{"compound": "Ni2FeCr", "space_group": "P4/mmm, no. 123", "method": "r2SCAN", "largest atomic moment [μB]": 2.89, "magnetisation [T]": 0.03, "size of the spin polarisation at Fermi level [%]": 84, "lead of parallel spins over the best other order [meV per magnetic atom]": -381}
{"compound": "Sc3CuSiS7", "space_group": "P63, no. 173", "method": "r²SCANh", "formation energy [eV/atom]": -1.6}
{"compound": "TiFeCsO4", "space_group": "C2, no. 5", "method": "r²SCAN+U", "formation energy [eV/atom]": -2.5}
{"compound": "MoFeN2", "space_group": "Cm, no. 8", "method": "r2SCAN", "volume [Å³/atom]": 10}